* Bi3SbTe6 [P1], neutral vacancy on the tellurium sublattice (site 2 of 6), 30-atom cell, from the pure elements: r²SCAN+D3(BJ) defect formation energy 2.0 eV
* Cd3SeTe2(1 0 0) slab [Imm2], 9.0 Å film: HSE06@PBE CBM depth below vacuum 3.7 eV
* B2 MgAu(1 1 0) slab, 9.2 Å film: PBEsol WF 4.2 eV
* Hf2AuAl3 [R-3m], neutral Al vacancy, 24-atom cell, from the pure elements: PET-OMAD-S (machine-learned potential) defect formation energy 2.1 eV
* TaSiC2 [P3m1]: PBEsol density of states within about 0.4 eV of the Fermi energy 0.240 states/eV per atom
* TiZrN2 [P4/mmm], neutral N vacancy (next to 2 Ti and 4 Zr), 32-atom cell, from the pure elements: LDA (remark: doubtful: it includes the strain energy of another functional's geometry) defect formation energy 4.1 eV
* Zn2Ge2AsP3 [C2]: BLYP ΔE_mix vs. I-42d ZnGeAs2 and I-42d ZnGeP2 5.020 meV atom⁻¹
* Ga2NbSc, film, in (110) orientation,, about 8 Å thick, with Ta for the outermost Nb: PBEsol WF 3.8 eV